{"formula": "MoN", "sg": "P63/mmc", "case": "dilute Sr solute on Mo's site", "xc": "r2SCAN", "remark": "with a chemical potential of 0.0 eV for the replaced atom", "enthalpy of solution from the pure element [eV]": 1.23}
{"formula": "TaCoS₄", "sg": "Pmn2₁", "xc": "r²SCAN+rVV10", "cell volume per atom [Å^3/atom]": 18.4}
{"formula": "(131)-oriented Sc₅YN₆ surface", "sg": "C2/m", "case": "Sc5YN6-terminated, with Sc5YN6 beneath", "xc": "r2SCAN", "surface energy per unit area [J m-2]": 1.26}
{"formula": "(010)-oriented IrCa₂O₄ surface", "sg": "Cmmm", "case": "terminated by half a plane of IrO₂, with O beneath", "xc": "r2SCAN", "surface energy per unit area [J m-2]": 1.15}